We ran r2SCAN, with independent particles on BaRhBi (space group No. 12) (gap: HSE06, wavelength: 193, period: 40, width: 12, height: 150) and found that its film's refractive index n at 193 nm is 1.52 and its film's extinction coefficient k at 193 nm is 1.84.
When VMo$_2$O$_6$ (space group No. 136) (gap: HSE06, wavelength: 193, period: 100, width: 30, height: 250) is calculated with r2SCAN+U, with independent particles, the film's refractive index n at 193 nm is 2.13 and the film's extinction coefficient k at 193 nm is 1.26.
When Ca$_3$FeRhO$_6$ (space group No. 167) (gap: G0W0, wavelength: 193, period: 100, width: 30, height: 150) is calculated with r2SCAN with the gap of VASP's G₀W₀@r2SCAN, with independent particles, the film's refractive index n at 193 nm is 2.88 and the film's extinction coefficient k at 193 nm is 0.98.
We ran r2SCAN+rVV10, with independent particles on SbTe (space group No. 225) (gap: HSE06, wavelength: 193, period: 100, width: 30, height: 225) and found that its film's refractive index n at 193 nm is 2.10 and its film's extinction coefficient k at 193 nm is 1.25.